Computed values

Crystal; Symmetry; Functional; Result
Sn2CdBeAs4(102) slab; No. 82; r2SCAN meta-GGA; surface energy γ 0.7 J m-2
Ca3GaN3; P63/m; HSE06 hybrid DFT; "BTE-calculated a-axis lattice thermal conductivity κL at T = 300 K at the HSE06 level 6.76 W m-1 K-1; lattice thermal conductivity along the b axis at 300 K from the Boltzmann transport equation with HSE06 6.76 W m-1 K-1; κL along c at 300 K (HSE06, phonon BTE) 8.42 W m-1 K-1; phonon mean free path at 50% cumulative lattice thermal conductivity at 300 K (BTE, HSE06) 47.4 nm; HSE06-BTE average κ_lat at 300 K with no isotope scattering 7.40 W m-1 K-1; relative contribution of four-phonon processes to the scattering of heat-carrying modes at 300 K, from the Boltzmann transport equation with HSE06 3.5 %"
D019 InTi3(20-21) slab; -; r2SCAN meta-GGA; work function 4.1 eV
TlSe-type thallium indium ditelluride; -; r²SCAN+rVV10; theoretical Eg^dir 0.93 eV